First-principles data

MACE-MPA-0 (machine-learned potential) predicts that HfZr2TiO8 (P-42m) has a ΔE_mix vs. P-43m Zr3TiO8 and P-43m Hf3TiO8 of 0.877 meV per atom.